AgZn6Al2 in C2/m
functional: r²SCAN
incompressibility: 69 GPa

Li2SbCO7P in P21/m
functional: r²SCAN
calculated bandgap energy: 4.71 eV

CuNd3GeSe7 in P63
functional: r²SCAN+rVV10
average Bader volume per Nd atom: 19.6 Å^3
average Bader volume per Cu atom: 14.5 Å^3
average Bader volume per Ge atom: 14.4 Å^3
average Bader volume per Se atom: 29.5 Å^3

Pb2KRbF6 in Amm2
functional: r²SCAN
average Bader volume per Rb atom: 27.5 Å^3
average Bader volume per K atom: 21.1 Å^3
average Bader volume per Pb atom: 23.8 Å^3
average Bader volume per F atom: 17.4 Å^3

Rb2BeSiSe4 in Fddd
functional: r²SCAN+rVV10
electron density-of-states effective mass: 2.3 m0
effective density of states in the conduction band at 300 K: 8.8e+19 per cm³
gap to the next-higher conduction band: 0.00 eV
effective hole mass: 1.3 m0
valence-band density-of-states effective mass: 1.9 m0
Nv at 300 K: 6.4e+19 per cm³

RuNi6W2 in C2/m
functional: r²SCAN
ΔHf: 0.02 eV/atom

Nb3TiLaBa4O15 in P3m1
functional: r²SCAN
average Bader volume per Ba atom: 21.4 Å^3
average Bader volume per La atom: 18.4 Å^3
average Bader volume per Ti atom: 6.9 Å^3
average Bader volume per Nb atom: 9.1 Å^3
average Bader volume per O atom: 13.0 Å^3

monoclinic Mo5UO16
functional: r²SCAN+U
hole eff. mass (6° from a): 3.0 m0
hole effective mass at 6 degrees from the direction perpendicular to the ab plane: 14 m0

La2BaGeN4 in Cmcm
functional: r²SCAN shifted to the HSE06 gap
refractive index in the long-wavelength limit: 2.57
high-frequency dielectric constant ε∞: 6.60
real part of the complex refractive index at 589 nm: 2.83
long-wavelength birefringence: 0.084
birefringence at 589 nm: 0.130
direct-transition absorption onset at α = 1 × 10⁴ cm⁻¹: 2.04 eV

Sr4AgN in P21/c
functional: r²SCAN
ΔHf: -0.33 eV/atom

In5Rh2La in Immm
functional: r²SCAN
imaginary part of the dielectric constant due to interband transitions at 0.5 eV: 49
imaginary part of the dielectric constant due to interband transitions at 0.75 eV: 48
imaginary part of the dielectric constant due to interband transitions at 1 eV: 37
imaginary part of the dielectric constant due to interband transitions at 1.25 eV: 27
imaginary part of the dielectric constant due to interband transitions at 1.5 eV: 23
imaginary part of the dielectric constant due to interband transitions at 2 eV: 15

Ca2Ga7Ge in P-4m2
functional: r²SCAN
ħω_p: 5.37 eV
Fermi-surface rms average of vF: 10.2 ×10⁵ m/s
electrical resistivity times electron MFP: 18.9 ×10⁻¹⁶ Ω m²
smallest principal plasma frequency: 2.12 eV
ωp,max: 6.40 eV
ρλ product along the best axis: 13.7 ×10⁻¹⁶ Ω m²

Rh12BaSi6 in R-3m
functional: r²SCAN
volume-specific absorption cross-section σ_abs/V of a small sphere in H₂O (400–700 nm): 17 μm²/μm³
volume-specific absorption cross-section σ_abs/V of a small sphere in H₂O (700–1350 nm): 6.4 μm²/μm³

Sr3Ga2Si2 in Immm
functional: r²SCAN
remark: metallic, and in good metals electrons carry most of the heat
bulk-to-shear modulus ratio: 1.31
vl: 4.87 km s⁻¹
transverse elastic wave velocity vt: 2.99 km s⁻¹
average acoustic velocity: 3.30 km s⁻¹
characteristic Debye temperature Θ: 328 K
amorphous limit of the lattice thermal conductivity: 0.67 W m⁻¹ K⁻¹

PbTiP2O8 in C2/c
functional: r²SCAN
P–O nearest-neighbor distance: 1.52 Å
Ti–O nearest-neighbor distance: 1.88 Å
Pb–O nearest-neighbor distance: 2.55 Å

La2Ge3 in Immm
functional: r²SCAN
g(EF): 0.32 per eV per atom

LiSr2AlSi2 in Ibam
functional: r²SCAN
calculated bandgap energy: 0.00 eV

CuCaSrO3 in C2/m
functional: r²SCAN+U
net spin moment: 0.00 μ_B/atom

Zn4LaCa in F-43m
functional: r²SCAN
ΔHf: -0.31 eV/atom

GaCu3Pt2 in C2/c
functional: r²SCAN
imaginary part of the dielectric constant due to interband transitions at 0.5 eV: 34
imaginary part of the dielectric constant due to interband transitions at 0.75 eV: 20
imaginary part of the dielectric constant due to interband transitions at 1 eV: 23
imaginary part of the dielectric constant due to interband transitions at 1.25 eV: 22
imaginary part of the dielectric constant due to interband transitions at 1.5 eV: 24
imaginary part of the dielectric constant due to interband transitions at 2 eV: 18

SrY2RhO6 in P21/c
functional: r²SCAN shifted to the HSE06 gap
refractive index at 58° from [001] at a wavelength of 589 nm: 1.89
refractive index at 589 nm for light polarized along b: 2.15
real part of the refractive index at 589 nm with the electric field 24° off the a axis: 2.41

TiSb2 (titanium diantimonide) in I4/mcm, 121Sb Mössbauer spectrum
functional: r²SCAN
isomer shift at Sb nuclei (InSb standard): -0.44 mm/s
quadrupole coupling eQV_zz at the Sb site: 8.49 mm/s
Vzz(Sb): -19.4 ×10²¹ V/m²
antimony electric field gradient (EFG) asymmetry parameter: 0.37

RbFeCrF6 in C2
functional: r²SCAN+U
average Bader volume per Rb atom: 26.9 Å^3
average Bader volume per Fe atom: 10.2 Å^3
average Bader volume per Cr atom: 7.5 Å^3
average Bader volume per F atom: 15.7 Å^3

Fe4Pt5Ag in P4/mmm
functional: r²SCAN
(ρλ)_max (worst transport axis): 17.3 ×10⁻¹⁶ Ω m²
degree of spin polarization of the current: 41 %

RhGaNa2O4 in P2/m
functional: r²SCAN + spin-orbit coupling
spin-splitting energy ΔE (VB): 0.00 meV
valence-band spin-splitting strength αv: 0.00 eV Å
SOC-induced conduction-band spin splitting: 0.00 meV
linear spin-splitting coefficient of the conduction band: 0.00 eV Å

LaHfIr2Al in I-4m2
functional: r²SCAN
g(EF): 0.65 per eV per atom

TlUSeS2 in Pmmn
functional: r²SCAN+rVV10
Nv at 300 K: 1.1e+20 per cm³
E(VB) − E(VB−1) in the spin channel of the valence-band maximum: 0.00 eV
depth of the opposite-spin valence-band top below the VBM: 0.01 eV

Li4CrReO6 in C2
functional: HSE06
calculated bandgap energy: 1.69 eV

C24H32N6NiO12 in P-1
functional: r²SCAN+rVV10 shifted to the HSE06 gap
refractive index at 589 nm for light polarized at 42° to b: 1.55
real part of the refractive index at 589 nm with the electric field 34° off the a axis: 1.73
refractive index at 32° from [001] at a wavelength of 589 nm: 1.78

Ag2N11H3 in P21/c
functional: r²SCAN
average Bader volume per Ag atom: 23.5 Å^3
average Bader volume per N atom: 12.4 Å^3
average Bader volume per H atom: 3.2 Å^3

Mo2V2O11 in R-3m
functional: r²SCAN+rVV10
average Bader volume per V atom: 6.2 Å^3
average Bader volume per Mo atom: 10.7 Å^3
average Bader volume per O atom: 15.4 Å^3

ZrCoIrIn in F-43m
functional: r²SCAN
g(EF): 0.31 per eV per atom